Computed values

At the r2SCAN meta-GGA level, Pt2AsO6 in P42/mnm shows a formation energy of -0.77 eV per atom.

At the r2SCAN+rVV10 level, C15H12O7 in P-1, No. 2 shows a mean Bader basin volume (C) of 8.5 Å³, a mean Bader basin volume (H) of 5.5 Å³ and a mean Bader basin volume (O) of 15.9 Å³.

According to r2SCAN+U, Cs2PuBr4Cl2 in C2/m has a magnetic moment of 0.00 μB per atom.

According to r2SCAN+U, GaCrSnO6 in P42nm has a quadrupole coupling size (Cr) of 26.9 MHz, a highest NQR line (Cr) of 13.5 MHz, a field gradient Vzz (Sn) of 6.18 ×10²¹ V/m² and a field gradient's asymmetry (Sn) of 0.33.

At the r2SCAN+U level, BiMnRhO6 in P42nm shows a magnetic moment of 0.33 μB per atom.

According to r2SCAN+rVV10 shifted to the HSE06 gap, MgSr3Br8 in C222, No. 21 has an onset of direct absorption at 1 per μm of 5.79 eV, a computed onset above band gap of 0.18 eV, an onset of direct absorption at 10 per μm of 6.25 eV, a direct absorption at 589 nm of 0.00 per μm and an efficiency of an ideal solar cell 0.5 μm thick by direct absorption of 0.0 %.

According to r2SCAN+U+rVV10, KCoRuCl6 in C2 has a Neel temperature of 6.4 K, a mean field temperature of 17 K, a Curie Weiss temperature of -4.4 K, a magnon bandwidth of 7.1 meV, a fastest magnon speed of 1.4 km/s and a slowest magnon speed of 0.39 km/s.

According to r2SCAN meta-GGA, InZn4Ca2Ge3 in P-4m2, No. 115 has a bulk modulus of 66 GPa.

According to r2SCAN+rVV10, SbS6IF6 in P2/c, No. 13 has a formation energy of -1.25 eV per atom.

According to r2SCAN+rVV10, Bi4Se5S in C2/m, No. 12 has an electron effective mass of 0.22 electron masses.

According to r2SCAN meta-GGA, Am2(CO3)2(C2O4)·2H2O in Amm2 has an effective density of valence states at 300 K of 3.9e+20 per cm³, a distance to the next valence band of its spin of 0.00 eV and a distance to the valence top of the other spin of 2.23 eV.

At the r2SCAN meta-GGA level, CoFe2Zr3 in Cmmm, No. 65 shows an absorption of a small sphere in water (400 to 700 nm) of 12 μm²/μm³ and an absorption of a small sphere in water (700 to 1350 nm) of 5.9 μm²/μm³.

According to r2SCAN+rVV10, C16H8Cl2N2O2S2 in P-1, No. 2 has a distance to the next valence band of 0.95 eV.

According to r2SCAN+rVV10, TiC5H5Cl3 in P2_1/m, No. 11 has a hole mass (at 16° from a) of 1.9 m_e, a hole mass (at 16° from the normal to the ab plane) of 9.3 m_e and a hole mass (along b) of 49 m_e.

At the r2SCAN+rVV10 level, C12H8Ca2O6 in P21/c shows a nearest neighbours (H–O) of 0.96 Å, a nearest neighbours (H–C) of 1.08 Å, a nearest neighbours (C–O) of 1.26 Å, a nearest neighbours (C–C) of 1.37 Å and a nearest neighbours (Ca–O) of 2.32 Å.

At the r2SCAN meta-GGA level, CePd2In4 in Pnma shows a states at the Fermi level of 0.38 per eV per atom.

According to r2SCAN shifted to the HSE06 gap, KZnCO3F in P-6c2, No. 188 has an onset of direct absorption at 1 per μm of 7.42 eV, a computed onset above band gap of 1.12 eV, an onset of direct absorption at 10 per μm of 7.90 eV, a direct absorption at 589 nm of 0.00 per μm and an efficiency of an ideal solar cell 0.5 μm thick by direct absorption of 0.0 %.

At the r2SCAN meta-GGA level, W2CoNiP4 in P-3m1 shows a formation energy of -0.51 eV per atom.

At the r2SCAN meta-GGA level, Zr8Sc in I4/mmm, No. 139 shows an electrons per atom (filled shells, Sc 3d) of 1.7, a band centre from the Fermi level (filled shells, Sc 3d) of -1.17 eV, an electrons per atom (filled shells, Zr 4d) of 3.1 and a band centre from the Fermi level (filled shells, Zr 4d) of -1.36 eV.

At the r2SCAN+U level, Ra2Cu2CmNbO8 in P4/mmm, No. 123 shows a formation energy of -2.57 eV per atom.

At the r2SCAN meta-GGA level, SnVZr in I4/mmm, No. 139 shows a magnetic moment of 0.00 μB per atom.

According to r2SCAN meta-GGA, IrCoLaP2 in I-4m2, No. 119 has a nearest neighbours (Co–P) of 2.29 Å, a nearest neighbours (Ir–P) of 2.29 Å and a nearest neighbours (La–P) of 3.17 Å.

At the r2SCAN with spin–orbit coupling level, (C3H6O)(Br2) in C2/c shows a valence split off energy of 0.18 eV, a valence spin splitting of 0.00 meV, a valence spin splitting coefficient α of 0.00 eV Å, a conduction spin splitting of 0.00 meV and a conduction spin splitting coefficient α of 0.00 eV Å.

At the r2SCAN+rVV10 shifted to the HSE06 gap level, Ti4OS8Cl6 in C2/c, No. 15 shows a computed onset above band gap of 0.10 eV, an onset of direct absorption at 10 per μm of 3.27 eV, a direct absorption at 589 nm of 0.00 per μm and an efficiency of an ideal solar cell 0.5 μm thick by direct absorption of 6.3 %.